DFT results

| formula | system | functional | remark | result |
|---|---|---|---|---|
| amorphous 40.8Al2O3–31SrO–28.2HfO2 (mol%) | - | r²SCAN+rVV10 | a learned potential made the glass; this method failed its lab check; its conductivities tend to be low | diffuson thermal conductivity (Allen-Feldman) at room temperature 0.808 W/(m K); 300 K thermal diffusivity 0.361 mm²/s |
| a-Hf33.33O66.67 | Re_Hf | hybrid DFT (HSE06) | this method missed its lab check; a learned potential made the glass | σ[ε_vert(+3→+2) − E_VBM] over sites 0.18 eV; σ[ε_vert(+2→+3) − E_VBM] over sites 0.04 eV; σ[ε_vert(+2→+1) − E_VBM] over sites 0.31 eV; σ[ε_vert(+1→+2) − E_VBM] over sites 0.17 eV; σ[ε_vert(+1→0) − E_VBM] over sites 0.13 eV; σ[ε_vert(0→+1) − E_VBM] over sites 0.38 eV |